a learned potential, harmonic, on a structure that the potential relaxed and DFT didn't run on Ag2SrSe2 in I4_1/amd finished: lowest Γ-point optical phonon frequency from a machine-learned potential (negative if imaginary) = -5 1/cm, MLIP highest zone-center phonon frequency without the non-analytical correction = 251 1/cm, MLIP-predicted frequency of the softest cell-doubling mode (negative for an unstable mode) = -6 1/cm, highest phonon wavenumber calculated with a machine-learning force field = 268 1/cm
PET-MAD, harmonic, on a structure that the potential relaxed and DFT didn't run on Mg3NTe2 in P4/nmm finished: lowest Γ-point optical phonon frequency from a machine-learned potential (negative if imaginary) = 7 1/cm, MLIP highest zone-center phonon frequency without the non-analytical correction = 2325 1/cm, MLIP-predicted frequency of the softest cell-doubling mode (negative for an unstable mode) = 3 1/cm, imaginary soft-mode frequency from an ML potential (most negative value, 0 if none) = 0 1/cm, highest phonon wavenumber calculated with a machine-learning force field = 2325 1/cm, average phonon frequency from a machine-learning interatomic potential = 216 1/cm
PET-MAD, harmonic, on a structure that the potential relaxed and DFT didn't run on BaAu3GaS4 in P2_12_12_1 finished: lowest Γ-point optical phonon frequency from a machine-learned potential (negative if imaginary) = 15 1/cm, MLIP highest zone-center phonon frequency without the non-analytical correction = 384 1/cm, MLIP-predicted frequency of the softest cell-doubling mode (negative for an unstable mode) = 10 1/cm, imaginary soft-mode frequency from an ML potential (most negative value, 0 if none) = 0 1/cm, highest phonon wavenumber calculated with a machine-learning force field = 384 1/cm, average phonon frequency from a machine-learning interatomic potential = 172 1/cm
PET-OMat, harmonic, on a structure that the potential relaxed and DFT didn't run on CuHg3AlO5 in P2_1 finished: lowest Γ-point optical phonon frequency from a machine-learned potential (negative if imaginary) = 10 1/cm, MLIP highest zone-center phonon frequency without the non-analytical correction = 740 1/cm, MLIP-predicted frequency of the softest cell-doubling mode (negative for an unstable mode) = 6 1/cm, imaginary soft-mode frequency from an ML potential (most negative value, 0 if none) = 0 1/cm, highest phonon wavenumber calculated with a machine-learning force field = 752 1/cm, average phonon frequency from a machine-learning interatomic potential = 296 1/cm
PET-MAD, harmonic, on a structure that the potential relaxed and DFT didn't run on W3RhP2 in I-4m2 finished: lowest Γ-point optical phonon frequency from a machine-learned potential (negative if imaginary) = 9 1/cm, MLIP highest zone-center phonon frequency without the non-analytical correction = 470 1/cm, MLIP-predicted frequency of the softest cell-doubling mode (negative for an unstable mode) = -61 1/cm, imaginary soft-mode frequency from an ML potential (most negative value, 0 if none) = -61 1/cm, highest phonon wavenumber calculated with a machine-learning force field = 471 1/cm
PET-OMat, harmonic, on a structure that the potential relaxed and DFT didn't run on Y2TiN2 in I4/mmm finished: lowest Γ-point optical phonon frequency from a machine-learned potential (negative if imaginary) = 160 1/cm, MLIP highest zone-center phonon frequency without the non-analytical correction = 576 1/cm, MLIP-predicted frequency of the softest cell-doubling mode (negative for an unstable mode) = 93 1/cm, imaginary soft-mode frequency from an ML potential (most negative value, 0 if none) = 0 1/cm, highest phonon wavenumber calculated with a machine-learning force field = 576 1/cm, average phonon frequency from a machine-learning interatomic potential = 285 1/cm
PET-OMat, harmonic, on a structure that the potential relaxed and DFT didn't run on Ba2MnF7 in C2/m finished: lowest Γ-point optical phonon frequency from a machine-learned potential (negative if imaginary) = 62 1/cm, MLIP highest zone-center phonon frequency without the non-analytical correction = 585 1/cm, MLIP-predicted frequency of the softest cell-doubling mode (negative for an unstable mode) = -71 1/cm, imaginary soft-mode frequency from an ML potential (most negative value, 0 if none) = -71 1/cm, highest phonon wavenumber calculated with a machine-learning force field = 629 1/cm
PET-MAD, harmonic, on a structure that the potential relaxed and DFT didn't run on CuInZrTe4 in P3m1 finished: lowest Γ-point optical phonon frequency from a machine-learned potential (negative if imaginary) = 22 1/cm, MLIP highest zone-center phonon frequency without the non-analytical correction = 208 1/cm, MLIP-predicted frequency of the softest cell-doubling mode (negative for an unstable mode) = 9 1/cm, imaginary soft-mode frequency from an ML potential (most negative value, 0 if none) = 0 1/cm, highest phonon wavenumber calculated with a machine-learning force field = 208 1/cm, average phonon frequency from a machine-learning interatomic potential = 116 1/cm
PET-MAD, harmonic, on a structure that the potential relaxed and DFT didn't run on Nb5CuB3 in Cmcm finished: lowest Γ-point optical phonon frequency from a machine-learned potential (negative if imaginary) = 31 1/cm, MLIP highest zone-center phonon frequency without the non-analytical correction = 659 1/cm, MLIP-predicted frequency of the softest cell-doubling mode (negative for an unstable mode) = 12 1/cm, imaginary soft-mode frequency from an ML potential (most negative value, 0 if none) = 0 1/cm, highest phonon wavenumber calculated with a machine-learning force field = 659 1/cm, average phonon frequency from a machine-learning interatomic potential = 305 1/cm
PET-OMat, harmonic, on a structure that the potential relaxed and DFT didn't run on MnAu6Zn in C2/m finished: lowest Γ-point optical phonon frequency from a machine-learned potential (negative if imaginary) = 26 1/cm, MLIP highest zone-center phonon frequency without the non-analytical correction = 161 1/cm, MLIP-predicted frequency of the softest cell-doubling mode (negative for an unstable mode) = 13 1/cm, imaginary soft-mode frequency from an ML potential (most negative value, 0 if none) = 0 1/cm, highest phonon wavenumber calculated with a machine-learning force field = 169 1/cm, average phonon frequency from a machine-learning interatomic potential = 92 1/cm
PET-OMat, harmonic, on a structure that the potential relaxed and DFT didn't run on SrZnNiO3 in Pmmm finished: lowest Γ-point optical phonon frequency from a machine-learned potential (negative if imaginary) = 61 1/cm, MLIP highest zone-center phonon frequency without the non-analytical correction = 608 1/cm, MLIP-predicted frequency of the softest cell-doubling mode (negative for an unstable mode) = 37 1/cm, imaginary soft-mode frequency from an ML potential (most negative value, 0 if none) = 0 1/cm, highest phonon wavenumber calculated with a machine-learning force field = 608 1/cm, average phonon frequency from a machine-learning interatomic potential = 259 1/cm
PET-MAD, harmonic, on a structure that the potential relaxed and DFT didn't run on Ca2CuIn in Pnma finished: lowest Γ-point optical phonon frequency from a machine-learned potential (negative if imaginary) = 53 1/cm, MLIP highest zone-center phonon frequency without the non-analytical correction = 187 1/cm, MLIP-predicted frequency of the softest cell-doubling mode (negative for an unstable mode) = -36 1/cm, imaginary soft-mode frequency from an ML potential (most negative value, 0 if none) = -36 1/cm, highest phonon wavenumber calculated with a machine-learning force field = 195 1/cm
a learned potential, harmonic, on a structure that the potential relaxed and DFT didn't run on Sr(CF4)6(PF6)2 in R-3 finished: lowest Γ-point optical phonon frequency from a machine-learned potential (negative if imaginary) = 11 1/cm, MLIP highest zone-center phonon frequency without the non-analytical correction = 1356 1/cm, MLIP-predicted frequency of the softest cell-doubling mode (negative for an unstable mode) = 12 1/cm, imaginary soft-mode frequency from an ML potential (most negative value, 0 if none) = 0 1/cm, highest phonon wavenumber calculated with a machine-learning force field = 1363 1/cm, average phonon frequency from a machine-learning interatomic potential = 489 1/cm
PET-MAD, harmonic, on a structure that the potential relaxed and DFT didn't run on TcNiSi2 in P4/nmm finished: lowest Γ-point optical phonon frequency from a machine-learned potential (negative if imaginary) = 69 1/cm, MLIP highest zone-center phonon frequency without the non-analytical correction = 413 1/cm, MLIP-predicted frequency of the softest cell-doubling mode (negative for an unstable mode) = -111 1/cm, imaginary soft-mode frequency from an ML potential (most negative value, 0 if none) = -111 1/cm, highest phonon wavenumber calculated with a machine-learning force field = 453 1/cm
PET-MAD, harmonic, on a structure that the potential relaxed and DFT didn't run on Zn3PtO5 in Pbam finished: lowest Γ-point optical phonon frequency from a machine-learned potential (negative if imaginary) = 58 1/cm, MLIP highest zone-center phonon frequency without the non-analytical correction = 658 1/cm, MLIP-predicted frequency of the softest cell-doubling mode (negative for an unstable mode) = 36 1/cm, imaginary soft-mode frequency from an ML potential (most negative value, 0 if none) = 0 1/cm, highest phonon wavenumber calculated with a machine-learning force field = 662 1/cm, average phonon frequency from a machine-learning interatomic potential = 342 1/cm
PET-MAD, harmonic, on a structure that the potential relaxed and DFT didn't run on Al2Ge3N4 in P21 finished: lowest Γ-point optical phonon frequency from a machine-learned potential (negative if imaginary) = 42 1/cm, MLIP highest zone-center phonon frequency without the non-analytical correction = 845 1/cm, MLIP-predicted frequency of the softest cell-doubling mode (negative for an unstable mode) = 22 1/cm, imaginary soft-mode frequency from an ML potential (most negative value, 0 if none) = 0 1/cm, highest phonon wavenumber calculated with a machine-learning force field = 851 1/cm, average phonon frequency from a machine-learning interatomic potential = 432 1/cm
PET-MAD, harmonic, on a structure that the potential relaxed and DFT didn't run on SrGaO in R-3m finished: lowest Γ-point optical phonon frequency from a machine-learned potential (negative if imaginary) = 110 1/cm, MLIP highest zone-center phonon frequency without the non-analytical correction = 428 1/cm, MLIP-predicted frequency of the softest cell-doubling mode (negative for an unstable mode) = 58 1/cm, imaginary soft-mode frequency from an ML potential (most negative value, 0 if none) = 0 1/cm, highest phonon wavenumber calculated with a machine-learning force field = 434 1/cm, average phonon frequency from a machine-learning interatomic potential = 203 1/cm
PET-MAD, harmonic, on a structure that the potential relaxed and DFT didn't run on Ag4PtSe3 in P-3 finished: lowest Γ-point optical phonon frequency from a machine-learned potential (negative if imaginary) = 8 1/cm, MLIP highest zone-center phonon frequency without the non-analytical correction = 227 1/cm, MLIP-predicted frequency of the softest cell-doubling mode (negative for an unstable mode) = 5 1/cm, imaginary soft-mode frequency from an ML potential (most negative value, 0 if none) = 0 1/cm, highest phonon wavenumber calculated with a machine-learning force field = 227 1/cm, average phonon frequency from a machine-learning interatomic potential = 122 1/cm
PET-OMat, harmonic, on a structure that the potential relaxed and DFT didn't run on Fe2Ni2Ir in Cmcm finished: lowest Γ-point optical phonon frequency from a machine-learned potential (negative if imaginary) = 73 1/cm, MLIP highest zone-center phonon frequency without the non-analytical correction = 277 1/cm, MLIP-predicted frequency of the softest cell-doubling mode (negative for an unstable mode) = 42 1/cm, imaginary soft-mode frequency from an ML potential (most negative value, 0 if none) = 0 1/cm, highest phonon wavenumber calculated with a machine-learning force field = 286 1/cm, average phonon frequency from a machine-learning interatomic potential = 179 1/cm
PET-MAD, harmonic, on a structure that the potential relaxed and DFT didn't run on Ni2TaSi in P63/mmc finished: lowest Γ-point optical phonon frequency from a machine-learned potential (negative if imaginary) = 114 1/cm, MLIP highest zone-center phonon frequency without the non-analytical correction = 385 1/cm, MLIP-predicted frequency of the softest cell-doubling mode (negative for an unstable mode) = 69 1/cm, imaginary soft-mode frequency from an ML potential (most negative value, 0 if none) = 0 1/cm, highest phonon wavenumber calculated with a machine-learning force field = 395 1/cm, average phonon frequency from a machine-learning interatomic potential = 212 1/cm
PET-OMat, harmonic, on a structure that the potential relaxed and DFT didn't run on Cu2HgBeO5 in P2 finished: lowest Γ-point optical phonon frequency from a machine-learned potential (negative if imaginary) = 24 1/cm, MLIP highest zone-center phonon frequency without the non-analytical correction = 831 1/cm, MLIP-predicted frequency of the softest cell-doubling mode (negative for an unstable mode) = 12 1/cm, imaginary soft-mode frequency from an ML potential (most negative value, 0 if none) = 0 1/cm, highest phonon wavenumber calculated with a machine-learning force field = 836 1/cm, average phonon frequency from a machine-learning interatomic potential = 368 1/cm
PET-OMat, harmonic, on a structure that the potential relaxed and DFT didn't run on Ni2TiSiO6 in P21/c finished: lowest Γ-point optical phonon frequency from a machine-learned potential (negative if imaginary) = 95 1/cm, MLIP highest zone-center phonon frequency without the non-analytical correction = 1021 1/cm, MLIP-predicted frequency of the softest cell-doubling mode (negative for an unstable mode) = 64 1/cm, imaginary soft-mode frequency from an ML potential (most negative value, 0 if none) = 0 1/cm, highest phonon wavenumber calculated with a machine-learning force field = 1029 1/cm, average phonon frequency from a machine-learning interatomic potential = 404 1/cm
PET-OMat, harmonic, on a structure that the potential relaxed and DFT didn't run on RhNb2O7 in P2_1/c finished: lowest Γ-point optical phonon frequency from a machine-learned potential (negative if imaginary) = 25 1/cm, MLIP highest zone-center phonon frequency without the non-analytical correction = 910 1/cm, MLIP-predicted frequency of the softest cell-doubling mode (negative for an unstable mode) = 12 1/cm, imaginary soft-mode frequency from an ML potential (most negative value, 0 if none) = 0 1/cm, highest phonon wavenumber calculated with a machine-learning force field = 947 1/cm, average phonon frequency from a machine-learning interatomic potential = 370 1/cm
PET-MAD, harmonic, on a structure that the potential relaxed and DFT didn't run on Y3WN5 in Pnma finished: lowest Γ-point optical phonon frequency from a machine-learned potential (negative if imaginary) = 27 1/cm, MLIP highest zone-center phonon frequency without the non-analytical correction = 915 1/cm, MLIP-predicted frequency of the softest cell-doubling mode (negative for an unstable mode) = 14 1/cm, imaginary soft-mode frequency from an ML potential (most negative value, 0 if none) = 0 1/cm, highest phonon wavenumber calculated with a machine-learning force field = 917 1/cm, average phonon frequency from a machine-learning interatomic potential = 341 1/cm